Simulation summary

[r2SCAN+rVV10] bare amorphous HfO2, reaction Hf(NMe2)4 → Hf(NMe2)3* + NMe2* (Hf(NMe2)4 = tetrakis(dimethylamido)hafnium) at a full inhibitor layer of butanethiol (bound by BuSH → C4H9S* + H*; 0.8 per nm²), 1.19 nm² cell (remark: an unconfirmed saddle; one patch of a glass that a learned potential made): Bader charge of the reacting O atom at the transition state = -1.35 e, Bader charge of the reacting N atom at the transition state = -1.24 e
[r2SCAN+rVV10] non-crystalline SiO₂ with 4.1 surface OH groups per square nanometer, reaction O-H* + GaMe3 → O-GaMe2* + CH4 (GaMe3 = trimethylgallium) at a full inhibitor layer of (dimethylamino)trimethylsilane (bound by SiMe3(NMe2) + H* → SiC3H9* + C2H7N; 2.8 per nm²), 1.45 nm² supercell (remark: one patch of a glass that a learned potential made; the slab has a lower form): Bader charge of the reacting O atom at the transition state = -1.51 e, Bader charge of the reacting H atom at the transition state = 0.44 e, Bader charge of the reacting Ga atom at the transition state = 1.42 e, Bader charge of the reacting C atom at the transition state = -0.49 e